Simulation summary

amorphous SiO2 slab bearing 4.1 OH per square nanometer of surface, band of the O-H stretch of hydrogen-bonded OH bonded to Si (the lower in wavenumber of 2 such; one mode per cell) at the reacting site before the step O-H* + Hf(NEtMe)4 → O-Hf(NEtMe)3* + HNEtMe, in-plane cell area of 1.5 nm² / DFT-PBEsol (remark: one small patch, and a learned potential made the glass) / mean length of the bonds involved in the stretch: 1.000 Å
(0001)-oriented α-Al2O3 with a hydroxylated surface (15.3 bridging OH sites/nm²), band of the O-H stretch of OH bonded to two Al (the lower in wavenumber of 2 such; 2 modes per cell) at the reacting site before the step O-H* + Hf(OMe)4 → O-Hf(OMe)3* + MeOH, in-plane cell area of 1.4 nm² / DFT-PBEsol / mean length of the bonds involved in the stretch: 0.973 Å
H-covered Si(110), band of the Ge-H stretch of GeH bonded to three Si (one mode per cell) at the reacting site before the step H* + H* → H2(g) (at two bonded surface atoms (Si-H and Ge-H)), 1.3 nm² cell / r2SCAN+rVV10 / mean length of the bonds involved in the stretch: 1.541 Å / longitudinal interatomic force constant (Cartesian IFC) of the bond: 14.8 eV/Å²
otherwise clean GaN(10-10), band of the N-H stretch of NH bonded to three Ga (one mode per cell) at the reacting site before the step H* + H* → H2(g) (at two bonded surface atoms (Ga-H and N-H)), in-plane cell area of 1.3 nm² / DFT-PBEsol / mean length of the bonds involved in the stretch: 1.030 Å
AlN(10-10) slab with a single H adsorbed on every top-layer N and a single NH2 on every top-layer Al, band of the N-H stretch of hydrogen-bonded NH2 bonded to Al (one mode per cell) at the reacting site after the step N-H* + HfCl4 → N-HfCl3* + HCl, in-plane cell area of 0.9 nm² / HSE06-D3(BJ) (remark: the product may have lower forms) / mean length of the bonds involved in the stretch: 1.020 Å
Ge(100)-(2×1), with one OH and one H on each dimer, and every OH on the same side of the row, band of the Ge-O stretch of OH bonded to Ge (one mode per cell) at the reacting site after the step O-H* + Hf(NMe2)4 → O-Hf(NMe2)3* + HNMe2, 1.3 nm² cell / r2SCAN+rVV10 (remark: the product may have lower forms) / mean length of the bonds involved in the stretch: 1.789 Å / longitudinal interatomic force constant (Cartesian IFC) of the bond: 19.5 eV/Å²
NH2/NH-terminated β-Si3N4(0001) (6.0 NH2 nm⁻², 6.0 NH nm⁻²), band of the antisymmetric Mo-F stretch of F bonded to Mo (mixed with the wag of NH2 bonded to Si; motion of the slab's own bonds; 5 modes per cell) at the reacting site before the step N-MoF5* + NH3 → N-MoF4(NH2)* + HF (earlier: MoF6 binds at N-H and loses F as HF; one surface proton had also moved), in-plane cell area of 1.5 nm² / DFT-PBEsol / mean length of the bonds involved in the stretch: 1.898 Å
amorphous HfO2 with 6.7 F per nm², band of the Hf-F stretch of F bonded to two Hf (mixed with the skeletal bend at Hf bonded to four F and three O; 2 modes per cell), 1.2 nm² cell / DFT-PBEsol (remark: one small patch, and a learned potential made the glass) / mean length of the bonds involved in the stretch: 2.061 Å
clean Si0.75Ge0.25(001)-2×1, band of the symmetric Si-H stretch of SiH2 bonded to Si (one mode per cell) at the reacting site after the step Si2H6(g) → Si2H5* + H* (at the two atoms of one dimer (bare Si and bare Si)), in-plane cell area of 2.4 nm² / rev-vdW-DF2 (remark: the product may have lower forms) / mean length of the bonds involved in the stretch: 1.497 Å
uncovered (111) face of copper, band of the C-H stretch of CH bonded to two C and Cu (one mode per cell) at the reacting site after the step aniline → NHPh* + H* (aniline dissociates at a bond to H), in-plane cell area of 0.9 nm² / rev-vdW-DF2 (remark: the product may have lower forms) / mean length of the bonds involved in the stretch: 1.097 Å